Calculated properties

Within r2SCAN+rVV10, the reaction GeH2(g) + H* → GeH3* (insertion in a surface bond) at a surface Si atom at a step's edge on hydrogen-terminated Si(001)-2×1 surface with SB steps in the non-rebonded configuration (4.73 nm² cell) is found to have a Ge-Si distance at the transition state (a bond that the reaction forms) of 2.39 Å, a Ge-H distance at the transition state (a bond that the reaction forms) of 1.70 Å, a Si-H distance at the transition state (a bond that the reaction breaks) of 1.89 Å and a lower bound on the transition state's imaginary frequency of 385 cm-1.